* intermetallic CoNiPt2 [#25]: BEEF-vdW (remark: doubtful: it includes the strain energy of another functional's geometry) E_rel (reference: Pmmm ordering, 17% unlike pairs) -4.133 meV atom⁻¹